DFT results

β-Si₃N₄(0001) terminated with 6.0 OH and 6.0 NH groups per nm², reaction O-H* + AlMe3 → O-AlMe2* + CH4 (first ligand exchange), in-plane supercell area of 1.50 nm² | r2SCAN+rVV10 (remark: this method missed its lab check on barriers) | E(TS) − E(adsorbed reactants): 0.63 eV | energy of the transition state with respect to the infinitely separated reactants: -0.58 eV | back-reaction barrier from the surface-bound products: 1.71 eV